Calculated properties

- NiMg3O4 (Pm-3m, no. 221): HSE06+D3 E_f -2.60 eV atom⁻¹
- manganese(II) selenite (MnSeO3) (Pnma, no. 62): r2SCAN+U+rVV10 E_f -1.44 eV atom⁻¹ [measured: MnSeO3 (amorphous): formation enthalpy = -165.9 kcal/mol (298 K, solution calorimetry)]